Simulation summary

Compound, Symmetry, Case, Method, Remark, Result, measured
MgTiB₄, "P6/mmm, hexagonal", -, r2SCAN meta-GGA, -, bulk modulus 195 GPa, -
Pb4Zr3TiO12, R3m, -, HSE06 hybrid DFT, without LO-TO splitting, highest Γ-point phonon frequency 814 cm^-1, -
GaAl2N3, I-4m2, temperature: 300, r2SCAN meta-GGA, -, phonon thermal conductivity along the c axis at 300 K from r2SCAN Boltzmann transport calculations 82.00 W m-1 K-1, -
BiAl2S4, P4/nnc, -, HSE06 hybrid DFT, -, computed band gap 3.36 eV, -
Zn₄Ga₂As₃I₅, "Pmm2, orthorhombic", -, r2SCAN meta-GGA, -, bulk modulus 33 GPa, -
lithium metaborate (LiBO₂), "Pbcm, orthorhombic", "gap: HSE06, wavelength: 589, thickness: 500", "r²SCAN with independent particles and HSE06's gap, where absorption reaches 1 per μm", -, photon energy at which the absorption coefficient reaches 1 μm⁻¹ 7.95 eV, -
CdIn2Sn, P4/mmm, -, r2SCAN meta-GGA, -, magnetic moment per atom 0.00 μ_B/atom, -
CaAs₂O₆, "P3̄1m, trigonal", -, r2SCAN meta-GGA, -, volumetric mass density 4.58 g cm⁻³; energy above the convex hull of competing phases -79 meV per atom; cohesive energy of the solid 4.67 eV/atom, -
Ca₃AlN, "Pm3̄m, cubic", -, r2SCAN meta-GGA, -, bulk modulus 54 GPa, -
iron(II) oxide (FeO), "Ama2, orthorhombic", "gap: HSE06, wavelength: 633, thickness: 200", "an independent-particle absorption spectrum (r²SCAN+U, shifted to HSE06's gap)", -, computed absorption onset relative to the band gap 1.60 eV; n(633 nm) 2.16; birefringence value (Δn) at λ = 633 nm 0.084, "FeO (wüstite, Fm-3m): refractive index 2.32 (at 589 nm)"
Na₁₁AgAl₄F₂₄, "R3, rhombohedral", -, r2SCAN meta-GGA, -, volumetric mass density 3.22 g cm⁻³; energy above the convex hull of competing phases 14 meV per atom; cohesive energy of the solid 4.55 eV/atom, -
Zn13Sb10, C2, -, r2SCAN meta-GGA, -, modulus of rigidity 34 GPa; elastic modulus 84 GPa, -